Computed values

Calculations on half-Heusler LiCdP [F-43m] with r²SCAN yield an Eb (hydrogenic donor) of 5.8 meV, an effective Bohr radius of a hydrogenic donor of 75.2 Å and a static permittivity εs in the screened Coulomb potential of a point charge of 16.5. With the RPA on formation and cohesion (on r2SCAN's orbitals), we obtain for Ge2SbTe4 [C2/m, monoclinic] a compound formation energy from RPA total energies of 0.04 eV per atom and an E_coh (RPA) of 2.72 eV per atom. With r²SCAN, we obtain for L21 SnFeCo2 an incompressibility of 182 GPa. Calculations on KSbO2 [C2/c] with r2SCAN+rVV10 yield a ρ of 4.42 g cm⁻³, a decomposition energy ΔEd (compound minus competing phases) of -36 meV/atom and an E_coh of 4.03 eV per atom. With r²SCAN, we obtain for NbSi [Fm-3m, cubic] a net spin moment of 0.00 μ_B/atom. With r²SCAN, we obtain for the (10-14) facet of rhombohedral perovskite GaLaO3 an E_surf of 1.19 J/m². Calculations on beta-GaLiO2 with an optimally tuned hybrid with spin-orbit coupling yield a calculated band gap of 6.45 eV. When it is measured, the band gap is 5.6 eV (orthorhombic). With G0W0@r2SCAN, before the exciton, we obtain for GeSi2O6 [C2/c, monoclinic] a calculated QP gap Eg (G₀W₀, no e–h interaction) of 8.49 eV.